Calculated properties

With rev-vdW-DF2, we obtain for the band of the antisymmetric deformation of CH3 bonded to Si (the higher in wavenumber of 2 such; one mode per cell) at the reacting site after the step SiMe3Cl → SiMe3* + Cl* on bare α-Al2O3(0001) (1.4 nm² cell) (remark: not checked against measurements; other bonds also changed, which the equation doesn't show; the product may have lower forms) an infrared intensity (per cell, field normal to the surface) of 1.5 km/mol. Calculations on the Si–O bond-breaking reaction of the HF<sub>2</sub>⁻ anion with the silylated oxide or low-κ film model cluster SiH(CH<sub>3</sub>)<sub>2</sub>-OSiH<sub>3</sub> in water (associative pathway, 3 additional explicit waters, etchant concentration 1 mol/L) with PBE0-D3(BJ)/SMD//B3LYP-D4 (remark: this method missed its lab check) yield a Gibbs energy barrier at 25 °C (largest rise from the reactants or any minimum reached first) of 84.9 kJ/mol and a log10 of the Eyring rate per bond in s⁻¹ (25 °C, 1 mol/L of etchant) of -2.1. With harmonic transition-state theory on rev-vdW-DF2, we obtain for the step in which adsorbed HfI<sub>4</sub> and adsorbed H react to give adsorbed HfI<sub>3</sub> and adsorbed HI on Hf/N-terminated HfN(100) (remark: this method missed its lab check on barriers; freeing the products takes more than this barrier; a reactant or product has no intact minimum) a log10 of the forward rate constant in s⁻¹ (200 °C, per site at unit coverages) of -14.4, a log10 of the forward rate constant in s⁻¹ (300 °C, per site at unit coverages) of -9.5 and a log10 of the forward rate constant in s⁻¹ (400 °C, per site at unit coverages) of -6.1. Calculations on an Al<sub>Ga</sub>-Fe<sub>Ga</sub> pair in β-Ga<sub>2</sub>O<sub>3</sub> (charge +1, spin 2, on the Ga site with 6 O at a mean 2.00 Å and the Ga site with 6 O at a mean 2.00 Å, about C1 symmetry, nucleus: Fe with 6 O at 1.86 to 2.18 Å, part of the defect and with the most spin) with DD-PBE0 on HSE06 geometries (remark: the ground state is unsure) yield a net spin on the atom (in its Voronoi cell) of 3.665 electrons. Calculations on Mo((CH3)3CN)2Cl2 adsorbed on Mo(110) precovered with 9.1 NH per nm² (surface cell area 1.75 nm²) with RPBE//rev-vdW-DF2 (remark: the same calculation in rev-vdW-DF2 missed its lab check on clean surfaces; the layer rearranges into a higher form than its reference, and a lower one may exist; an adsorbed state may be short-lived; it may split as it lands; the layer has a lower arrangement that the search missed) yield a change in adsorption energy from the clean surface (positive if weaker) of 2.82 eV. Calculations on dissociation of adsorbed SiIOC(CH<sub>3</sub>)(CHC(CH<sub>3</sub>)(O)) into adsorbed acetylacetonate (acac) and adsorbed SiI on the Co/Si-terminated (110) surface of CoSi<sub>2</sub> (acac: acetylacetonate) with harmonic transition-state theory on optB88-vdW//rev-vdW-DF2 (remark: the same calculation in rev-vdW-DF2 missed its lab check on barriers; the saddle has no imaginary mode on a rigid slab; the surface itself rearranges; the barrier may be too low, as DFT didn't follow the whole path) yield a log10 of the forward rate constant in s⁻¹ (200 °C) of 9.2, a log10 of the forward rate constant in s⁻¹ (300 °C) of 9.8, a log10 of the forward rate constant in s⁻¹ (400 °C) of 10.2 and a log10 of the backward rate constant in s⁻¹ (300 °C, per site at unit coverages) of 8.1. With r2SCAN+rVV10, we obtain for an unsupported 2-cation-layer (111) slab cleaved from ferroelectric o-HfO<sub>2</sub> (Pca21) (1×2 slab, polar c axis, 1 extra O²⁻ on the as-cut positive face and as many missing from the as-cut negative face per 90 Å² cell) (remark: not checked against measurements; the film left that phase as it relaxed, and what it became depends on the search) a change from the bulk in the spacing between cation layers 1 and 2 (counted from the polarization's positive face) of 0.7 %. Calculations on the N_O substitutional defect near the SiO<sub>2</sub>/Al<sub>0.25</sub>Ga<sub>0.75</sub>N interface, polar-face model (interface 2 between Al<sub>0.25</sub>Ga<sub>0.75</sub>N (N face, (000-1)) and amorphous SiO<sub>2</sub>, 5.5 Å into the SiO<sub>2</sub>, 2 Si nearest neighbours) with HISS (remark: one site in one model; its depth differs with its charge; the same calculation in HSE06 missed its lab check) yield a transition level above valence band of Al0.25Ga0.75N (0/-1) of 3.40 eV. With HSE06 on r2SCAN geometries, we obtain for an O atom (bonded to 1 In and 2 Ga; 3.25 Å from the defect) at interstitial H (charge -1; as a hydroxyl; nearest metals Ga at 2.5 Å, In at 2.6 Å, Ga at 2.8 Å, In at 2.9 Å and Ga at 2.9 Å) in amorphous In-Ga-O with In:Ga = 1:2 (remark: such values missed their lab check; a learned potential made the glass; metals trap two of the electrons, and in HSE06 such forms are almost never as stable as charge +1; includes a lasting rearrangement of the glass) a quadrupole coupling C_Q of ¹⁷O of 3.36 MHz. Calculations on an ordered monolayer of the silanetriol C11H26O3Si (O-H* + R-Si(OH)3 → O-Si(OH)2R* + H2O, R = undecyl) on 4H-SiC(0001), with one OH on each top Si atom (4.07 molecules per nm², 1 per cell) with rev-vdW-DF2 (remark: this kind of calculation missed its lab check; on the hexagonally stacked one of this polytype's two terraces; such tilts were far too large; the silanes aren't cross-linked) yield a tilt of the tails from the surface normal of 43 degrees. Calculations on SiHI<sub>2</sub>* dissociation to SiI<sub>2</sub>* + H* over Si-precovered, Si-terminated Mo<sub>3</sub>Si(110) (11.8 adatoms/nm²) (surface cell area 1.35 nm²) with optB88-vdW//rev-vdW-DF2 (remark: not checked against measurements; the surface itself rearranges; an adsorbed state may be short-lived) yield a reaction energy (each species adsorbed separately) of -0.25 eV. With rev-vdW-DF2, we obtain for CHCHCHCHCCH* → CHCCHCHCHC* + H* on N/Ti-terminated TiN(100) a C-H distance in the transition state (breaking bond) of 1.92 Å, a magnitude of the transition state's imaginary frequency (rigid slab) of 643 cm-1, a net Bader charge on the adsorbate in the transition state of -0.93 e and a zero-point correction to the forward barrier of -0.13 eV.